Simulation summary

Compound & Symmetry & System & Method & Remark & Result \\
\hline
an O vacancy with added SH near the interface of amorphous SiO2 on amorphous InGaZnO4 & - & 1.3 Å into the amorphous InGaZnO4 from interface 1 & DFT-HSE06 & one site in one model; the passivant doesn't stay bonded at the defect; this method missed its lab check & isotropic S-33 hyperfine coupling of the atom with the most spin (charge state +6) 23.4 MHz \\
Al$_3$O$_3$N with an amorphous structure & - & reaction Al-O + NH3 → Al-NH2 + H-O of one molecule with one Al-O bond, mean over 3 typical bonds & rev-vdW-DF2 on r2SCAN+rVV10 geometries & the same calculation in r2SCAN+rVV10 missed its lab check on reaction energies; a learned potential made the glass; the search is unsure in glasses with a metal; at some sites the attacked bond doesn't fully break; at some sites it includes a lasting rearrangement of the glass & reaction energy (from the free gas and the empty glass, negative if favourable) 2.49 eV \\
β-Ga$_2$O$_3$ & - & (Zn$_{\mathrm{Ga}}$–F$_{\mathrm{O}}$) defect complex, charge +1, spin 1/2, on the Ga site with 4 O at a mean 1.84 Å and the O site with 3 Ga at a mean 1.91 Å, about C1 symmetry, nucleus: Ga with 4 O at 1.82 to 1.88 Å, 3.28 Å from the atom with the most spin & PBEsol on HSE06 geometries & the isotropic part lacks core polarization & isotropic ⁶⁹Ga hyperfine coupling a -31.1 MHz; axial ⁶⁹Ga hyperfine coupling b (A∥ = a + 2b) 0.78 MHz \\
gas-phase formation of MoHF$_5$ and GeH$_3$F from MoF$_6$ and GeH$_4$ via ligand exchange & - & - & transition-state theory with Eckart tunneling on r2SCAN-D4//ωB97X-D3(BJ) & not checked against measurements & log10 of the rate constant in cm³ molecule⁻¹ s⁻¹ (100 °C, high-pressure limit) -29.2; log10 of the rate constant in cm³ molecule⁻¹ s⁻¹ (200 °C, high-pressure limit) -25.7; log10 of the rate constant in cm³ molecule⁻¹ s⁻¹ (300 °C, high-pressure limit) -23.4; log10 of the rate constant in cm³ molecule⁻¹ s⁻¹ (400 °C, high-pressure limit) -21.8 \\
diamond-cubic Ge & Fd-3m & Ga on Ge's site next to a vacancy of Ge, at the measured lattice, charge -2, spin 1/2, about Cs symmetry, nucleus: Ge with 3 Ge at 2.49 to 2.52 Å, with the most spin, mean of 2 alike & DD-PBE0 on HSE06 geometries & probably depends on the cell's size; sensitive to the k-mesh & net spin on the atom (in its Voronoi cell) 0.135 electrons \\
Se-substituted polar orthorhombic Hf$_{0.5}$Zr$_{0.5}$O$_2$ (Pca2_1) with Se on 1.56% of the anion sites & - & stress-free, one quasi-random Hf16Zr16O63Se cell, uniform polarization reversal with oxygen crossing the cation planes, through Pbcm & DFT-PBEsol & not checked against measurements & switching barrier 131.0 meV per formula unit; energy of the reversed state relative to the start, with the dopants left in place 1.2 meV per formula unit; spontaneous polarization (half the charge switched along c) 65.5 μC/cm² \\
protonolysis reaction Ti(OH)$_2$Br$_2$(g) + H$_2$O(g) → Ti(OH)$_3$Br(g) + HBr(g) & - & - & ωB97M-V//ωB97X-D3(BJ) & - & Eckart tunneling factor at the highest transition state (100 °C) 1.3; Eckart tunneling factor at the highest transition state (200 °C) 1.2; Eckart tunneling factor at the highest transition state (300 °C) 1.1; Eckart tunneling factor at the highest transition state (400 °C) 1.1 \\
Ru(cyclo[CH2CHCHCHCHCH]) adsorbed on Ru/Si-terminated CsCl-type RuSi(110) precovered with 14.4 Si per nm² & - & 0.97 nm² cell & rev-vdW-DF2 & this method missed its lab check on clean surfaces & formation energy (against Ru(s), CH4(g) and H2(g)) 5.16 eV; change in adsorption energy from the clean surface (positive if weaker) -1.00 eV \\
Ru(CO)$_5$(ads) → Ru(CO)$_4$(ads) + CO(ads) on H-covered Ru(0001), initial H coverage 7.5 atoms nm⁻² & - & 1.59 nm² cell & harmonic transition-state theory on rev-vdW-DF2 & this method missed its lab check on clean surfaces' barriers; a ligand is bound by another atom than usual; it may split as it lands; may be too fast, as any rise to the separated fragments isn't counted & log10 of the forward rate constant in s⁻¹ (200 °C) 10.7; log10 of the forward rate constant in s⁻¹ (300 °C) 11.1; log10 of the forward rate constant in s⁻¹ (400 °C) 11.3 \\
amorphous In-Ga oxide (In:Ga = 3:1) & - & O atom (bonded to 1 In and 2 Ga; 3.60 Å from the defect) at an O vacancy (charge +2; the missing O was bonded to 2 In and 2 Ga; nearest metals Ga at 2.0 Å, Ga at 2.1 Å, In at 2.6 Å, In at 2.7 Å and In at 3.6 Å) & LAK on r2SCAN geometries & such values missed their lab check; a learned potential made the glass & quadrupole coupling C_Q of ¹⁷O 2.71 MHz \\
a Si dangling bond (backed by three Si) near the interface of HfO2 on Si(001) & - & 0.7 Å into the Si from interface 2, the lower (001) face of Si against HfO2, total charge 0, reaction: Si-H + NH3 → Si-NH2 + H2 & DFT-r2SCAN & one path at one site in one model; an end point may not be fully relaxed; more than one step, with one saddle converged; not checked against measurements & forward barrier 1.14 eV \\
ordered Hf$_{0.5}$Zr$_{0.5}$O$_2$ & Pc & (V$_{\mathrm{O}}$–Sr$_{\mathrm{Hf}}$) defect complex, polar orthorhombic phase, Hf and Zr in alternate (001) planes, charge -1, spin 1/2, on the O site with 2 Hf and 1 Zr at a mean 2.11 Å, about C1 symmetry, nucleus: Hf with 6 O at 2.03 to 2.22 Å, 3.59 Å from the atom with the most spin & DFT-HSE06 & - & net spin on the atom (in its Voronoi cell) 0.158 electrons; net s spin on the atom (in its PAW sphere) 0.002 electrons; net p spin on the atom (in its PAW sphere) 0.006 electrons; net d spin on the atom (in its PAW sphere) 0.062 electrons \\
borosilicate glass with four B to 15 Si (modelled as Si30B8O72) & - & one CO2 molecule & r2SCAN+rVV10 & not checked against measurements; the glass is a bond-switching model & barrier to permeation (highest point of the easiest path through the glass, relative to the free gas, median over 5 cells) 0.71 eV; barrier to permeation with zero-point energy (highest point of the easiest path through the glass, relative to the free gas, median over 5 cells) 0.75 eV \\
Cu(dmap)2* to Cu(CH$_3$N(CH$_3$)CH$_2$C(CH$_3$)O)(dmap)* + H* step on Al-terminated θ-CuAl$_2$(001) at a C$_2$H$_5$ precoverage of 5.5 per nm² & - & 1.83 nm² cell, dmap: 1-dimethylamino-2-propoxide & harmonic transition-state theory on rev-vdW-DF2 & this method missed its lab check on clean surfaces' barriers; the surface itself rearranges; the layer rearranges into a higher form than its reference, and a lower one may exist; an adsorbed state may be short-lived; it may split as it lands; may be too fast, as any rise to the separated fragments isn't counted & log10 of the forward rate constant in s⁻¹ (200 °C) -7.4; log10 of the forward rate constant in s⁻¹ (300 °C) -3.7; log10 of the forward rate constant in s⁻¹ (400 °C) -1.1 \\
interfacial N dangling bond backed by three Ga, with F added, in HfO$_2$/GaN(0001) & - & 1.2 Å into the GaN from interface 2, the N face, (000-1), of GaN against HfO2 & HISS & one site in one model; the site was built around H, so may be tight; a lower structure may be missing; the passivant doesn't stay bonded at the defect; the defect moves or rebonds away from this site; its depth differs with its charge; not checked against measurements & binding energy (positive if bound) relative to a free F atom (Fermi level at mid-gap of GaN) 3.16 eV; binding energy (positive if bound) relative to a free F atom (Fermi level at the CBM of GaN) 5.19 eV \\
IM2 in H2O-driven scission of the Ge–O bond of the GeO$_2$ model cluster Ge(OH)$_3$–OGe(OH)$_3$ in water & - & 4 further explicit waters, in pure water, associative path; at this point: adduct & ωB97M-V/SMD//B3LYP-D4 & - & Ge-O Wiberg bond order (bond to the leaving group) 0.48; intrinsic atomic orbital charge on the central Ge 1.71 e; intrinsic atomic orbital charge on the leaving O -0.93 e \\
Al & Fm$\bar{3}$m & vacancy-mediated migration of W, on Al's site, paired with a vacancy of Al & DFT-r2SCAN & - & magnetic moment of W (in the lowest state) 0 μB; relaxation volume (in the lowest state) -7.7 Å³; shortest W-Al distance (in the lowest state) 2.77 Å \\
AlRh & Pm$\bar{3}$m & vacancy-mediated migration of Os, on Rh's site, paired with a vacancy of Rh, rich limits set by the pure elements or spontaneous vacancies, ignoring other compounds & RPBE on r2SCAN geometries & the same calculation in r2SCAN missed its lab check; diffusion in real samples may be far faster & activation energy of diffusion with equilibrium vacancies (Rh-rich) 5.88 eV; activation energy of diffusion with equilibrium vacancies (Al-rich) 4.29 eV \\
4H-CSi & P6$_3$mc & (Cl$_{\mathrm{C}}$–As$_{\mathrm{Si}}$) defect complex, on the hexagonal site of Si and the quasi-cubic site of C, net spin 1 μB at charge +3 and 0 μB at charge +2 & DFT-r2SCAN & the pair isn't bound at some charges; such barriers missed their lab check, and real ones can be far lower & classical capture barrier from the configuration-coordinate curves (hole capture at charge +2) 0.00 eV; Marcus capture barrier (hole capture at charge +2) 0.00 eV \\
aqueous-phase oxidation of Zn(OH)(H$_2$O)$_2$-TeH (a model cluster for ZnTe) with H$_2$O$_2$ at the Zn-Te bond & - & 3 further explicit waters, etchant at 1 mol/L, multistep oxidation & PBE0-D3(BJ)/SMD//B3LYP-D4 & this method missed its lab check; includes the metal's uptake of water; the metal may hold too few waters & Gibbs energy of the reactant complex relative to the separated reactants (25 °C) -12.6 kJ/mol; Gibbs energy of the first transition state relative to the separated reactants (Zn-O forms and H transfer, 25 °C) 23.1 kJ/mol; Gibbs energy of the intermediate relative to the separated reactants (with the bond whole and a new group other than water on the metal, 25 °C) -7.7 kJ/mol; Gibbs energy of the second transition state relative to the separated reactants (Te-O forms, Zn-Te breaks, O-O breaks and H transfer, 25 °C) 73.2 kJ/mol; Gibbs energy of the product complex relative to the separated reactants (25 °C) -194.6 kJ/mol \\
reaction RhCp(CO)2* + O* → RhCp(CO)* + CO2* on Rh(100) & - & - & RPBE//rev-vdW-DF2 & an adsorbate's ring lies on the surface, and has nearly left its metal; only an estimate, as no saddle converged & activation barrier from the separately adsorbed reactants 1.08 eV \\
clean C54-TiSi$_2$(001) slab & - & C atom (bonded to 3 H and C; 3.2 Å above the adsorbate-free surface's top heavy atom; one of 5 alike) of intact adsorbed W(NtBu)2(NMe2)2, coverage 0.64 per nm² & r2SCAN+rVV10 & the thin slab distorts; the surface is metastable, as it has a lower form; partly dissociated, with a bond stretched by over 18%; a bond of the surface opens & bond length C-H 1.09 Å; bond length C-C 1.54 Å \\
ZnTe & F-43m & Cu on Zn's site, in its lowest form at each charge & DFT-HSE06 & not checked against measurements & transition level above the valence band top at a hydrostatic volume change of -1.5% (0/-1) 0.187 eV; transition level above the valence band top at a hydrostatic volume change of +1.5% (0/-1) 0.198 eV; transition level above the valence band top at -2% biaxial strain in the (001) plane in the most favourable orientation (0/-1) 0.178 eV; transition level above the valence band top at +2% biaxial strain in the (001) plane in the most favourable orientation (0/-1) 0.184 eV; transition level above the valence band top at -1% strain under uniaxial stress along [110] in the most favourable orientation (0/-1) 0.178 eV; transition level above the valence band top at +1% strain under uniaxial stress along [110] in the most favourable orientation (0/-1) 0.191 eV \\
atomic Cl adsorbed on Ni/Si-terminated NiSi(111) precovered with 1.9 Me-amd per nm² & - & 1.54 nm² cell, Me-amd: N,N'-dimethylacetamidinate & rev-vdW-DF2 & the layer rearranges into a higher form than its reference, and a lower one may exist; the search may have missed a lower arrangement of the layer & shortest bond from adsorbate Cl to surface Si 2.15 Å \\
β-Si3N4 & P63/m & B on Si's site next to Si on N's site, charge +1, spin 1/2, on the N site with 3 Si at a mean 1.73 Å, about C1 symmetry, nucleus: B with 3 N at 1.51 to 1.55 Å and 1 Si at 2.17 Å, part of the defect, 2.17 Å from the atom with the most spin & DD-PBE0 on HSE06 geometries & - & isotropic ¹¹B hyperfine coupling a -3.48 MHz; axial ¹¹B hyperfine coupling b (A∥ = a + 2b) 10.5 MHz; quadrupole coupling eQVzz/h of ¹¹B 1.81 MHz; net spin on the atom (in its Voronoi cell) 0.145 electrons \\
gaseous MgCp(SiH3) & - & name: (cyclopentadienyl)(silyl)magnesium & G0W0@ωB97X-D3(BJ)//ωB97X-D3(BJ) & not checked against measurements & binding energy of occupied level 8 (counted from the highest, with levels of like energy grouped) 17.7 eV; binding energy of occupied level 9 (counted from the highest, with levels of like energy grouped) 18.2 eV; binding energy of occupied level 10 (counted from the highest, with levels of like energy grouped) 22.7 eV; binding energy of occupied level 11 (counted from the highest, with levels of like energy grouped) 27.2 eV \\
the product complex of the gas-phase abstraction Si(CH3)3(N(CH3)2) + F → Si(CH3)3(N(CH2)(CH3)) + HF & - & doublet & ωB97X-D3(BJ) & - & C-H distance (bond that the reaction breaks) 1.81 Å; C-H Mayer bond order (bond that the reaction breaks) 0.22; F-H distance (bond that the reaction forms) 0.97 Å; F-H Mayer bond order (bond that the reaction forms) 0.84 \\
amorphous In-Ga oxide (In:Ga = 1:2) & - & O atom (bonded to 2 In and 1 Ga at 1.86 to 2.10 Å), defect-free, quenched sample 3 & LAK on r2SCAN geometries & such values missed their lab check; a learned potential made the glass & quadrupole coupling C_Q of ¹⁷O 5.75 MHz \\
vacuum-separated HfO$_2$ (011) slab containing 8 cation planes and constructed from the non-centrosymmetric orthorhombic structure (space group Pca2_1) & - & polar axis c, with 1 × (3 O replaced by 2 N) on each face per 37 Å² cell & HSE06 on r2SCAN+rVV10 geometries & not checked against measurements; includes the effect of the field from its faces' net charge; the bare film is only metastable & energy change from the bare film (per 3 O replaced by 2 N, taking up NH3 and giving off H2O, negative if favorable) 3.612 eV \\
Hf & P63/mmc & interstitial O at the I2 stacking fault on (0001) & DFT-r2SCAN & - & distance from O to its nearest atom (on the lowest site in the fault) 2.225 Å; distance from O to its nearest atom (far from the fault) 2.249 Å; relaxation volume (far from the fault) 2.6 Å³ \\
Ni(CH$_2$CHCH$_2$)$_2$ on the Al/Ni-terminated (110) surface of NiAl at an initial CH$_3$ coverage of 6.4 nm⁻² & - & 0.94 nm² cell & rev-vdW-DF2 & this method missed its lab check on clean surfaces & adsorption energy (negative if bound) -0.59 eV \\
single Zr atom on freestanding 1H-WS$_2$ monolayer with two adjacent S vacancies in the top S layer & - & - & HSE06+rVV10 on r2SCAN+rVV10 geometries & the same calculation in r2SCAN+rVV10 missed its lab check & binding energy (at its deepest site, against the free atom, positive if bound) 6.86 eV; energy relative to the free atom (at the transition state for passing through) -1.92 eV; energy relative to an adatom on the pristine sheet (at its deepest site) -4.51 eV; energy relative to an adatom on the pristine sheet (at the transition state for passing through) 0.42 eV \\